NbPdSi (Pnma) by rMS-RPBEl -> calculated bandgap energy 0.00 eV
Al5BaZn2(100) surface (Immm), slab thickness = 8.5 Å by DFT (PBEsol) -> calculated bandgap energy 0.00 eV
Bi3Te4 (C2/m) by r2SCAN+rVV10 -> calculated bandgap energy 0.00 eV
O4Sn3Zn (Amm2), two-dimensional (2D) nanosheet, 2 layers thick by HISS -> calculated bandgap energy 2.24 eV
cubic Ca2Sn(311) surface (Fm-3m), slab thickness = 11.3 Å by PBEsol+D3(BJ) -> calculated bandgap energy 0.00 eV; vs measured: bulk Ca2Sn (PbCl2 type, Pnma): band gap = 0.9 eV
Hf2Se10TiZr2 (Cm), two-dimensional (2D) nanosheet, number of layers: 1 by DFT (r2SCAN) -> calculated bandgap energy 0.45 eV
Nb3W2Mo4 (P-3m1), (10-10) surface, 7.8 Å film by hybrid DFT (HSE06) -> calculated bandgap energy 0.00 eV
CdMg2S2Se(100) surface (Cmc21), slab thickness = 12.3 Å by DFT-LDA -> calculated bandgap energy 2.30 eV
BaPbZn (Cmcm) by DFT-LDA -> calculated bandgap energy 0.00 eV
AuCu5Sn6(11-20) surface (R-3), slab thickness = 3.6 Å by hybrid DFT (HSE06) -> calculated bandgap energy 0.00 eV
Pt3W(100) surface (Pmmn), slab thickness = 9.1 Å by HSEsol+SOC -> calculated bandgap energy 0.00 eV
TiCoGe2 (P4/nmm), (100) surface, 5.5 Å film by DFT (PBEsol) -> calculated bandgap energy 0.00 eV
Mg4La2AuAg (Amm2) by r2SCAN+SOC -> calculated bandgap energy 0.00 eV
Bi2HgSn2(100) surface (P-1), slab thickness = 17.6 Å by SCAN+rVV10 -> calculated bandgap energy 0.00 eV
PdTa8(100) surface (I4/mmm), slab thickness = 14.4 Å by hybrid DFT (HSE06) -> calculated bandgap energy 0.00 eV
Au2BaGeTe4(010) surface (I222), slab thickness = 11.9 Å by PBEsol+D3(BJ) -> calculated bandgap energy 0.88 eV
CdPb4S5 (Immm) by HSE12s -> calculated bandgap energy 0.98 eV
Ge3MoSiW(010) surface (Cm), slab thickness = 9.8 Å by HSEsol -> calculated bandgap energy 0.00 eV
Ga3Nb5(101) surface (I4/mcm), slab thickness = 9.0 Å by hybrid DFT (HSE06) -> calculated bandgap energy 0.00 eV; vs measured: bulk Ga3Nb5 (tetragonal, I4/mcm): band gap = 0 eV (a metal, no gap)
BaO6RuV(11-20) surface (P312), slab thickness = 5.1 Å by hybrid DFT (HSE06) (remark: not the ground state) -> calculated bandgap energy 2.72 eV
Rh3ScY2 (Cmmm) by hybrid DFT (HSE06) -> calculated bandgap energy 0.00 eV
GaSc3, (10-10)-cut slab, about 11 Å thick, with iron in place of the outermost scandium by hybrid DFT (HSE06) -> calculated bandgap energy 0.00 eV
KNaLi4Ag2I8 (Cm) by HISS -> calculated bandgap energy 4.42 eV
In2SSeTe (Cm) by TASK -> calculated bandgap energy 0.00 eV
Ag2S2SnTe (Cmc21) by HISS -> calculated bandgap energy 1.61 eV
YScSb (P4/nmm) by hybrid DFT (HSE06) -> calculated bandgap energy 0.00 eV
MgSrZn(11-20) surface (P-6m2), slab thickness = 9.6 Å by DFT (r2SCAN) -> calculated bandgap energy 0.00 eV
Mg2Y4MnCrB2 (I4/mmm) by PBEsol+DMFT -> calculated bandgap energy 0.00 eV
NiAgCu2 (R3m), (11-20) surface, 3.9 Å film by hybrid DFT (HSE06) -> calculated bandgap energy 0.00 eV
FePdPt4(110) surface (P4/mmm), slab thickness = 5.8 Å by PBEsol+DMFT -> calculated bandgap energy 0.00 eV
Br2CsF2Rb(100) surface (I4mm), slab thickness = 6.2 Å by HSEsol+SOC -> calculated bandgap energy 2.33 eV
Co2Y2Zn(100) surface (Immm), slab thickness = 6.1 Å by hybrid DFT (HSE06) -> calculated bandgap energy 0.00 eV